## Rb2AgYCl6 (rubidium silver yttrium chloride) in P2_1/c
r2SCAN+rVV10 results
nearest neighbours (Y–Cl): 2.62 Å
nearest neighbours (Ag–Cl): 2.71 Å
nearest neighbours (Rb–Cl): 3.27 Å

## Ca3Mn2O6 (calcium manganese oxide) in I4/mmm
r2SCAN+U results
nearest neighbours (Mn–O): 1.88 Å
nearest neighbours (Ca–O): 2.22 Å